First-principles data

orthorhombic ScNaH4 (Cmcm)
functional: PBEsol
remark: doubtful
directional harmonic mean hole mass ⟨1/m_h*⟩⁻¹: 1.173 mₑ